Simulation summary

formula, case, method, remark, mean abs(C_Q) of Ga-71 over all sites [MHz], average magnitude of C_Q(⁷¹Ga) for the 19 Ga atoms bonded to 4 O [MHz], average magnitude of C_Q(⁷¹Ga) for the 4 Ga atoms bonded to 5 O [MHz]
a-InGaZnO₄ model prepared by cooling at 3 K/ps, "24 Ga atoms, defect-free, melt-quenched sample 5", r²SCAN with semicore states, such values missed their lab check; a learned potential made the glass, 17.0, 17.7, 15.9